First-principles data

[HSE] (11-1)-oriented AgPdZr2F11 surface [C2/m], F-terminated, with F and Zr beneath, from the bulk band edges: CBM depth below vacuum = 4.68 eV
[HSE] (10-11)-oriented CsMgH3 surface [R-3m], Cs-terminated, with H beneath, from the bulk band edges: ionization energy = 4.54 eV
[r²SCAN] SrTiO3 [P4mm]: theoretical energy band gap = 2.28 eV; vs observed: SrTiO3 (cubic perovskite, Pm-3m): band gap = 3.2 eV
[r²SCAN+rVV10 with HSE06 band edges] Au2(SeO3)2(SeO4) [Cmc21], Co on Au's site, in equilibrium with the phases into which the crystal would decompose: formation energy (EF = Eg/2) = 0.97 eV
[r²SCAN+rVV10] BiTeSe [C2/m], (10-1) surface, ending in Te over Bi, from the bulk band edges: ionization energy = 4.94 eV
[r²SCAN+rVV10] MgAlC [R-3m]: exfoliation energy normalised by in-plane area = 161.4 meV/Å^2, E_exf = 262 meV per atom, exfoliation energy for a more favorable stacking order = 172.2 meV/Å^2, monolayer density of states at the Fermi level = 0.58 per eV per atom, single-layer work function Φ = 4.62 eV
[r²SCAN+rVV10 with HSE06 band edges] PdSeO3 [P21/m], interstitial H: N_unpaired (q = +1) = 0.00, N_unpaired (q = 0) = 1, N_unpaired (q = -1) = 0.00
[r²SCAN+rVV10 with HSE06 band edges] ordered SiSe0.5S1.5 [Cm], Si-site P: zero-phonon line energy E_ZPL for capture of an electron by the defect with charge +1 = 1.77 eV, relaxation energy for electron capture in charge state +1 = 0.59 eV, average phonon energy ⟨ħω⟩ for electron trapping at a defect of charge +1 = 35 meV, Huang–Rhys factor S (lower bound, electron capture, q = +1) = 16.7, classical nonradiative multiphonon (NMP) barrier for electron capture in charge state +1 = 0.60 eV, PL peak position for radiative electron capture by the +1 charge state = 1.18 eV
[r²SCAN] (001)-oriented YNiSi surface [Pnma], Y-terminated, with NiSi beneath: isotropic part of the surface stress tensor (positive for tension) = 3.2 N/m
[r²SCAN+rVV10] (010)-oriented C11H10Cl2CuIN2S2 surface [P-1], H-terminated, with S, C and CHS beneath: surface relaxation Δz of the outer H atoms (relative to the slab center, outward positive) = -0.09 Å
[r²SCAN+rVV10] C4H6O7Sr [P21], (10-1) surface, ending in H (out of CH) over 2 O, H, H, O, C, C (out of CH) and H: theoretical surface bandgap Eg = 4.68 eV
[r²SCAN] (0001)-oriented Sr3Cr2O8 surface [R-3m], Sr-terminated, with 3 O beneath: specific surface energy = 0.73 J m⁻²
[HSE] (110)-oriented LiIO3 surface [Pna21], O-terminated, with I and O beneath, from the bulk band edges: CBM depth below vacuum = 1.42 eV
[r²SCAN with HSE06 band edges] BaZnAsF [P4/nmm], As vacancy: N_unpaired (q = +1) = 0.00, N_unpaired (q = 0) = 1
[r²SCAN with HSE06 band edges] BaZr(BO3)2 [R-3], O self-interstitial, in the growth that favours it most (remark: further charges may be stable): formation energy (charge +1, Fermi level at VBM) = 2.66 eV, formation energy (charge 0, Fermi level at VBM) = 2.63 eV, formation energy (charge -1, Fermi level at VBM) = 4.80 eV, formation energy (charge -2, Fermi level at VBM) = 6.79 eV
[r²SCAN+rVV10] BiGeTe3 [P21/m]: monolayer thickness between outermost atomic centers = 7.58 Å, bulk interlayer spacing = 10.53 Å, minimum interatomic separation between neighbouring layers = 3.62 Å
[r²SCAN+rVV10 with HSE06 band edges] BaZnSnS4 [Fdd2], Ba-site K, site 8a at 0 0 0.5 (remark: further charges may be stable): N_unpaired (q = 0) = 1, N_unpaired (q = -1) = 0.00
[PBE0] beta-Ga2O3 [C2/m], O-site F next to O-site N: trap level Et − Ev (+2/+1) = 1.57 eV, trap level Et − Ev (+1/0) = 2.20 eV
[r²SCAN] Pr2Ni2Sn [Immm], (101) surface, ending in Pr over 2 Ni: work function Φ = 2.39 eV
[DD-RSH-CAM] Bi3SbTe6 [P21/m], Te vacancy, site 2e at 0.75 0.25 0.22 (remark: further charges may be stable): trap level Et − Ev (+2/0) = 0.64 eV, trap depth Ec − Et (+2/0) = 0.20 eV
[r²SCAN+rVV10 with HSE06 band edges] CsCdAsSe3 [P21/c], Ge on As's site, in the growth that favours it most: formation energy (charge +1, Fermi level at VBM) = 0.18 eV, formation energy (charge 0, Fermi level at VBM) = 0.76 eV, formation energy (charge -1, Fermi level at VBM) = 2.11 eV
[r²SCAN] (0001)-oriented YPt2In surface [P63/mmc], terminated by half a plane of In, with Pt beneath: surface relaxation Δz of the outer In atoms (relative to the slab center, outward positive) = 0.06 Å
[RPA+ on r²SCAN's orbitals] HfO2, neutral O vacancy (on the site with bonds of Hf 2.03, Hf 2.14, Hf 2.14 Å), polar orthorhombic, neutral charge state (remark: this method missed its lab check): ΔEf referenced to half a gas-phase O2 molecule = 6.88 eV
[r²SCAN] HoBe13 [Fm-3c], neutral Be vacancy, site 8b at 0 0 0, Be-rich: defect formation energy (no ionic relaxation) = 1.02 eV